crystal; space group; case; method; remark; result
wurtzite GaN with 50% Sc on the cation sublattice; -; (0001)-oriented film at -2% biaxial strain, single Ga24Sc24N48 special quasirandom structure, monodomain; r2SCAN meta-GGA; not checked against measurements; "piezoelectric stress constant e33 1.61 C/m2; piezoelectric stress constant e31 -0.62 C/m2; piezoelectric stress constant e15 -0.29 C/m2; effective e31 of a clamped film -1.62 C/m2"
bare CoSi2(111), ending in a Si-Co-Si trilayer; -; "surface Si atom (bonded to 3 Co and Si, and to O of the adsorbate; level with the adsorbate-free surface's top heavy atom) beside reacted H2O2 (split into OH (on Si) and OH (on Co and Si)), coverage 0.91 per nm²"; r2SCAN+rVV10; other products may be lower; "minimum bond distance r_min(Si–Co) 2.22 Å; largest bonded Si–Co distance 2.36 Å; silicon–silicon bond length 2.59 Å; d(Si–O_ads) 1.70 Å"
Co; Fm-3m; N–vacancy complex, ferromagnetic state, vacancies in thermal equilibrium, NH3 and H2 partial pressures both 1 bar, provided no compound forms; RPBE; not checked against measurements; "common logarithm of the equilibrium N-to-host atom ratio in solid solution at 100 °C -31.8; common logarithm of the equilibrium N-to-host atom ratio in solid solution at 400 °C -16.7; common logarithm of the equilibrium N-to-host atom ratio in solid solution at 800 °C -9.5"
AlClF2 surface species on an Al3Ta(110) slab with aluminum termination; -; -; rev-vdW-DF2; this method missed its lab check; "adsorption energy ΔE_ads (exothermic negative) -2.43 eV; formation energy (reference phases: Al(s), HCl(g), HF(g), H2(g)) -5.92 eV"
H2O2 on unpassivated RuAl(110); -; coverage 1.00 per nm², reacted: split into 2 × OH (on Al and Ru), 1 O-O bond opened; RPBE; "the same calculation in r2SCAN+rVV10 missed its lab check; other products may be lower"; reactive adsorption energy E_ads vs. gas-phase adsorbate (more negative = stronger binding) -4.04 eV
S/SiO2 (one atom on a pristine free-standing hexagonal bilayer); -; at its deepest site; r2SCAN+rVV10; -; "distance from the centre plane of the sheet 0.00 Å; AIM atomic charge q(S) -0.06 e; magnetic moment in the PAW sphere of S 1.09 μB; d_min(guest S–sheet O) 3.03 Å; d_min(guest S–sheet Si) 3.44 Å; greatest distance by which a membrane atom is displaced 0.04 Å"
polar orthorhombic (Pca21) HfO2 with Ce on 6.25% of the cation sites; -; ε = -2% (biaxial), (111) film, Hf30Ce2O64 SQS supercell, uniform P reversal, spacer and polar layers trading places; r2SCAN meta-GGA; not checked against measurements; "energy barrier for polarization reversal 48.1 meV per formula unit; relative energy of the reversed state (initial state = 0, dopants not redistributed) 0.0 meV per formula unit; half the switched polarization along c 52.5 μC cm⁻²"
amorphous In-Ga-Zn oxide (In:Ga:Zn = 4:2:3); -; "In atom (neighbours O at 2.06, 2.06, 2.07 and 2.07 Å; nearest metal Ga at 3.18 Å; 4.78 Å from the defect) at an O vacancy (charge +1; the missing O was bonded to 1 In, 1 Ga and 1 Zn; nearest metals Ga at 1.9 Å, Zn at 2.3 Å, In at 2.6 Å, Zn at 3.0 Å and In at 3.5 Å)"; HSE06 on r2SCAN geometries; "not checked against measurements; a learned potential made the glass; it may ionize in a larger cell; this method's Ga and In couplings were 30 to 70% too small in two measured radicals; the isotropic part lacks core polarization; this form is never the stable one in HSE06"; "A_iso(¹¹⁵In) 130 MHz; smallest-magnitude eigenvalue of the In-115 hyperfine matrix 128 MHz; ¹¹⁵In hyperfine coupling tensor principal component (intermediate in magnitude) 128 MHz; largest-magnitude eigenvalue of the In-115 hyperfine matrix 133 MHz"
CCHCCHO* + O* → CCHCCO* + OH* on Ru(10-11); -; -; harmonic transition-state theory on rev-vdW-DF2; this method missed its lab check on barriers; "log10 of the forward reaction rate per site in s⁻¹ at unit coverages and 200 °C -4.8; log10 of the forward reaction rate per site in s⁻¹ at unit coverages and 300 °C -1.7; log10 of the forward reaction rate per site in s⁻¹ at unit coverages and 400 °C 0.5; log10 of the backward rate constant in site⁻¹ s⁻¹ at 300 °C and unit coverages 2.0"
elementary step Al(C2H5)3* → Al(C2H5)2* + C2H5* over the Al termination of θ-CuAl2(001) in the presence of 1.1 preadsorbed acac ligands per nm²; -; 1.83 nm² cell, acac: acetylacetonate; harmonic transition-state theory on optB88-vdW//rev-vdW-DF2; "the same calculation in rev-vdW-DF2 missed its lab check on clean surfaces' barriers; may be too fast, as any rise to the separated fragments isn't counted"; log10 of the probability of reaction per impinging gas molecule at 300 °C, provided the layer does not block it 0.0
silyl-transfer reaction MoF5 + Si2H6 → Mo(SiH3)F4 + SiH3F in the gas phase; -; -; ωB97M-V//ωB97X-D3(BJ); -; "Eckart tunnelling factor κ at 100 °C for the highest TS 1; Eckart tunnelling factor κ at 200 °C for the highest TS 1; Eckart tunnelling factor κ at 300 °C for the highest TS 1; Eckart tunnelling factor κ at 400 °C for the highest TS 1"
TaN; P-6m2; WC-type phase, under pure shear stress on (10-10) along [0001]; r2SCAN meta-GGA; -; "ε⊥ (normal to the slip plane) at shear strain γ = 15.4% 2.2 %; ε⊥ (normal to the slip plane) at shear strain γ = 17.5% 2.7 %; ε⊥ (normal to the slip plane) at shear strain γ = 21% 3.5 %"
dissociation of adsorbed SiCl3N(CH3)2 into SiCl2N(CH3)2* and Cl* on Si-terminated Mo3Si(110); -; -; harmonic transition-state theory on rev-vdW-DF2; "this method missed its lab check on barriers; an adsorbed state has a lower form, perhaps behind a barrier"; "log10 of the rate constant of the forward reaction in s⁻¹ at 200 °C 6.8; log10 of the rate constant of the forward reaction in s⁻¹ at 300 °C 7.6; log10 of the rate constant of the forward reaction in s⁻¹ at 400 °C 8.1"
a-In–Ga–Zn–O with cation ratio In:Ga:Zn = 2:2:1; -; O atom (neighbours In at 2.07 Å (which has 5 O), In at 2.09 Å (6 O), In at 2.12 Å (6 O)), quenched structure 2, no defects, broadening of 1 eV, energy axis shifted so the ZnO peak matches experiment; LAK with a full core hole on r2SCAN geometries; "not checked against measurements; a learned potential made the glass"; "maximum cross-section σ_max of the 1st of 4 O K-edge absorption peaks 0.90 Mb; σ_abs at O K-edge peak 2 of 4 0.72 Mb; O K-edge XAS peak height (absolute cross section, 3rd of 4 peaks) 0.66 Mb; peak absorption cross section σ_peak at the oxygen K edge (4th peak out of 4) 0.35 Mb"
Li and Sc co-doped wurtzite ZnO (4.17% and 4.17% of cation sites, respectively); -; relaxed lattice parameters and positions (zero stress), one Zn44Li2Sc2O48 SQS, no configurational averaging; r2SCAN meta-GGA; the same calculation in r2SCAN+rVV10 missed its lab check; "ε∞,⊥ 4.16; high-frequency dielectric constant parallel to the c axis 4.23"
an isolated pair of neutral Al and Pb atoms; -; lowest electronic state found; scalar-relativistic r2SCAN; -; "energy difference ΔE between the second-lowest and lowest electronic configurations found at a separation of 1.2 Å 0.93 eV; energy difference ΔE between the second-lowest and lowest electronic configurations found at a separation of 1.8 Å 0.89 eV; energy difference ΔE between the second-lowest and lowest electronic configurations found at a separation of 2 Å 0.21 eV; energy difference ΔE between the second-lowest and lowest electronic configurations found at a separation of 2.2 Å 0.33 eV; energy difference ΔE between the second-lowest and lowest electronic configurations found at a separation of 2.4 Å 0.74 eV"
substitutional Ga at a site 0.7 Å below the Mo(111) surface; -; -; RPBE on rescaled rev-vdW-DF2 geometries; the same calculation in rev-vdW-DF2 missed its lab check on pure metals; "formation energy of substitutional Ga at the Mo site relative to GaH3(g) − 3/2 H2(g) and Mo(s) -1.88 eV; seg. energy (ref. like site at depth 5.2 Å, negative favors this site) -1.09 eV"
La-doped HfO2/SiO2 on Si(001); -; "O atom (bonded to 1 Si at 1.64 Å and 2 Hf at 2.14 to 2.16 Å; 0.4 Å into the amorphous SiO2 from the SiO2/HfO2 interface nearest the channel's upper face) in a stack"; r2SCAN ΔSCF on HSE06 geometries; "atoms' shifts narrowly missed their lab check; one small model of the interface"; O 1s core-level shift (CLS) from the average BE inside the amorphous SiO2 covering the channel's upper face -0.50 eV
P21/c ZrO2 with 6.25% of the cations replaced by Sc and 6.25% by Nb; -; relaxed lattice parameters and positions (zero stress), one Zr28Sc2Nb2O64 SQS, no configurational averaging; r2SCAN+rVV10; not checked against measurements; "smallest pseudocubic lattice constant 5.111 Å; intermediate axis length of the pseudocubic unit cell 5.216 Å; length of the longest pseudocubic cell edge 5.276 Å"
α-quartz SiO2; P3_221; vanadium atom occupying a Si lattice site, charge -1, spin 1, about C2 symmetry, nucleus: Si with 4 O at 1.58 to 1.63 Å, 3.16 Å from the atom with the most spin, mean of 2 alike, the lower in isotropic coupling's size of 2 such; DD-PBE0 on HSE06 geometries; the isotropic part lacks core polarization; "isotropic hyperfine constant a(²⁹Si) -4.74 MHz; b(²⁹Si) (A∥ = a + 2b) -0.74 MHz"
gas-phase reaction B(tBu)3 → B(tBu)2 + tBu; -; -; ωB97M-V//PBE0-D3(BJ); not checked against measurements; "bond strength as the dissociation enthalpy at T = 298 K 318.5 kJ mol⁻¹; ΔGr at 298 K and 1 bar 248 kJ mol⁻¹; ΔGr at 500 K and 1 bar 199 kJ mol⁻¹; ΔGr at 700 K and 1 bar 152 kJ mol⁻¹"
clean germanium (100) surface with p(2×2) ordering of buckled dimers; -; PH3 adsorbed, 10 Pa gas pressure, 1.28 nm² cell; transition-state theory on HSE06-D3(BJ)//r2SCAN+rVV10; not checked against measurements; common logarithm of the fraction of sites occupied by the intact molecule at equilibrium at 250 °C, disregarding reactions -1.0
gas-phase reaction GaH2(OiPr) → GaH2(OH) + propene; -; -; r2SCAN-D4//PBE0-D3(BJ); not checked against measurements; ΔH^‡(298 K), single step 235.5 kJ mol⁻¹
Hf(NEtMe)4 adsorbed on bare InP(110); -; molecularly adsorbed at 0.68 per nm²; rev-vdW-DF2//r2SCAN+rVV10; the same calculation in r2SCAN+rVV10 missed its lab check; adsorbate binding energy Eb (more negative = stronger binding) -1.70 eV